{"compound": "trigonal RuIr2Si2", "space_group": "P-3m1", "method": "DFT (r2SCAN)", "formation enthalpy [eV/atom]": -0.6}